Zn3Cr4Zr2C3 [C2/c] was studied in r²SCAN, where its calculated energy band gap equals 0.00 eV.

AgPuH2Br8 [P-1] was studied in r2SCAN+rVV10, where its cell volume per atom equals 28.0 Å³/atom.

Within r²SCAN, Mg4Y2Ca3 [P-3m1] is found to have a worst-axis ρ0λ of 21.8 ×10⁻¹⁶ Ω m².

Eu3Ge2As4 [P21/c] was studied in r2SCAN+rVV10, where its mean Bader effective charge QB of Eu equals 1.40 e, its mean Bader effective charge QB of Ge equals 0.32 e and its mean Bader effective charge QB of As equals -1.20 e.